compound & space group & functional & mean surface energy of the equilibrium shape, from slabs that a learned potential relaxed and DFT didn't [J/m²] & share of the equilibrium shape on its main form of face, from slabs that a learned potential relaxed and DFT didn't [%] & flatness of the equilibrium shape, from slabs that a learned potential relaxed and DFT didn't & elongation of the equilibrium shape, from slabs that a learned potential relaxed and DFT didn't & sphericity of the equilibrium shape, from slabs that a learned potential relaxed and DFT didn't \\
\hline
YGeSbO6 & No. 149 & a learned potential, on slabs that it relaxed and DFT didn't & 1.52 & 49 & 1.13 & 1 & 0.94 \\
ordered Ba0.5Sr1.5As & No. 164 & a learned potential, on slabs that it relaxed and DFT didn't & 0.36 & 33 & 1.91 & 1 & 0.83 \\